First-principles data

Compound	System	Functional	Remark	⁷¹Ga C_Q [MHz]	EFG tensor asymmetry
glassy InGaZnO4	Ga atom (bonded to 4 O; 2.66 Å from the defect) at interstitial H (charge -1; as a hydroxyl; nearest metals In at 2.5 Å, Ga at 2.6 Å, Ga at 2.7 Å, In at 2.8 Å and Ga at 2.9 Å)	DFT (r2SCAN)	such values missed their lab check; a learned potential made the glass; metals trap two of the electrons, and in HSE06 such forms are almost never as stable as charge +1	26.1	0.73